Calculated properties

1. Ru4IrPtNi2Al8 (No. 42): PET-OMat-S (machine-learned potential) average volume per atom 13 Å³/atom
2. SrLa4Se5 (No. 139), (001) surface plane, 15.1 Å film: hybrid DFT (HSE06) theoretical E_gap 0.0 eV